Q: What does PBEsol give for HfPtSi (space group F-43m) (-1.2% biaxial strain in the (001) plane) (remark: doubtful)?
A: The effective mass of electrons is 1.07 mₑ.

Task: estimate the PBEsol result for wurtzite BP (space group P6₃mc).
Answer: effective mass of electrons 0.34 mₑ
Experiment gives BP (zincblende, F-43m) an electron mass of 0.67 m_e (300 K).

Q: What does PBE give for GaN₂Y (space group P-4m2) (-3% biaxial strain in the (001) plane, other dimensions held)?
A: The effective mass of electrons is 0.24 mₑ.

Q: What does revPBE give for ilmenite-type MgO₃Sn?
A: The effective mass of electrons is 0.31 mₑ.

Q: What does PBEsol+U give for N₂SiZn (space group P3m1) (+2% biaxial strain in the (0001) plane)?
A: The effective mass of electrons is 0.25 mₑ.

Task: estimate the r2SCAN result for Ga₂N₄ScY (space group P4mm) (on the lattice of YScIn2N4).
Answer: effective mass of electrons 0.14 mₑ

Task: estimate the GLLB-SC result for rutile O₂Sn (at 3 GPa).
Answer: effective mass of electrons 0.25 mₑ
As measured, O2Sn (P42/mnm) at ambient pressure has an electron mass of 0.3 m_e (density-of-states).

Task: estimate the r2SCAN result for layered LiNbO₂ (at 4 GPa).
Answer: effective mass of electrons 1.54 mₑ

Task: estimate the PBEsol result for BGaP₂ (space group P3m1) (remark: doubtful: the gap is so narrow that the bands may be inverted).
Answer: effective mass of electrons 0.32 mₑ

Q: What does PBEsol give for O3-NaO₂Rh (space group R-3m)?
A: The effective mass of electrons is 0.84 mₑ.

Q: What does PBEsol give for FH₃Na₄ (space group Pm-3m)?
A: The effective mass of electrons is 0.46 mₑ.

Task: estimate the PBEsol result for Mg2SiO4 (space group Fd-3m).
Answer: effective mass of electrons 0.38 mₑ

Task: estimate the PBEsol result for MgO₃Zn₂ (space group I4/mmm) (-1.5% uniaxial strain along [001]).
Answer: effective mass of electrons 0.23 mₑ

Q: What does PBEsol give for NaTaN2 (space group R-3m)?
A: The effective mass of electrons is 0.60 mₑ.

Q: What does PBEsol give for Al2AsSb (space group P-4m2) (at 2 GPa)?
A: The effective mass of electrons is 0.15 mₑ.

Task: estimate the WC result for C₂SiTi (space group R3m) (remark: doubtful).
Answer: effective mass of electrons 0.77 mₑ

Q: What does r2SCAN give for K4ZnAs2 (space group R-3m) (at 0.5 GPa)?
A: The effective mass of electrons is 0.27 mₑ.

Q: What does LDA (VWN) give for CaP₂Zn₂ (space group P-3m1)?
A: The effective mass of electrons is 0.32 mₑ.

Task: estimate the GLLB-SC result for wurtzite SiGe (space group P63mc).
Answer: effective mass of electrons 0.28 mₑ

Q: What does PBEsol give for cubic SrF2 (space group Fm-3m)?
A: The effective mass of electrons is 0.51 mₑ.

Q: What does PBEsol give for Na2Te (space group Fm-3m)?
A: The effective mass of electrons is 0.21 mₑ.

Q: What does LDA give for AlGaP₂ (space group P3m1)?
A: The effective mass of electrons is 0.28 mₑ.

Task: estimate the LDA result for Al₂PSb (space group P-4m2) (remark: doubtful).
Answer: effective mass of electrons 0.21 mₑ

Q: What does PBE+D3 give for MgHg2Te3 (space group I-4m2) (remark: doubtful: the gap is so narrow that the bands may be inverted)?
A: The effective mass of electrons is 0.03 mₑ.